Simulation summary

Formula  System  Method  Remark  ¹⁷O quadrupole coupling C_Q (eQV_zz/h) [MHz]
a-InGaZnO4 cooled at a rate of 3 × 10¹² K/s  O atom (bonded to 1 In and 3 Zn at 1.97 to 2.12 Å), quenched sample no. 1, free of defects  HSE06 on r²SCAN geometries  such values missed their lab check; a learned potential made the glass  2.81